DFT results

1. Pt2GaSb (space group Pmn21), (100) surface, 5.7 Å film: DFT-PBEsol surface energy 1.2 J/m2
2. (110)-oriented full-Heusler MnCo<sub>2</sub>Si surface, 3.9 Å thick: DFT-PBE (remark: doubtful: it includes the strain energy of another functional's geometry) surface energy 2.3 J/m2
3. stishovite (SiO<sub>2</sub>), (110) slab, 14.8 Å thick: DFT (r2SCAN) surface energy 1.5 J/m2 [expt.: SiO2 (phase not stated): mean surface energy = 0.287 J/m²]
4. (110)-oriented ZrSiO<sub>4</sub> surface (space group F-43m), 11.7 Å thick: PBE+D2 (remark: doubtful: it includes the strain energy of another functional's geometry) surface energy 1.4 J/m2
5. (100)-oriented PtNiSi surface (space group I-4m2), 7.8 Å thick: DFT-PBE (remark: doubtful: it includes the strain energy of another functional's geometry) surface energy 1.5 J/m2
6. (001)-oriented Ta<sub>2</sub>NbGe<sub>6</sub> surface (space group C222), 6.8 Å thick: DFT (r2SCAN) (remark: doubtful: it includes the strain energy of another functional's geometry) surface energy 2.0 J/m2
7. CuIn2PS2 (space group I-4m2), (100) surface, 8.0 Å film: DFT-PBEsol surface energy 0.6 J/m2
8. (100)-oriented CoCuSi<sub>2</sub> surface (space group Pmn2<sub>1</sub>), 6.8 Å thick: SevenNet-0 (machine-learned potential) surface energy 1.2 J/m2
9. (11-20)-oriented ordered In<sub>0.6</sub>Ga<sub>0.2</sub>Al<sub>0.2</sub>Sb surface (space group R3m), 9.0 Å thick: DFT-PBEsol surface energy 0.5 J/m2
10. (010)-oriented NbW<sub>2</sub>Mo surface (space group Imm2), 9.1 Å thick: DFT-PBE surface energy 2.9 J/m2
11. (001)-oriented beta-CsCl surface, 6.9 Å thick: PBE+D3 surface energy 0.2 J/m2
12. (100)-oriented ZrVNi<sub>4</sub> surface (space group C2/m), 11.7 Å thick: DFT-PBEsol surface energy 2.4 J/m2